Calculated properties

At the derived from HSE06, and from the study of a defect (r2SCAN, against HSE06's band edges) level, the point defect Fe_B in CuSi2BN4 [#31] shows an absolute energy offset of the iron acceptor level from the closer of the valence and conduction band edges of 1.81 eV.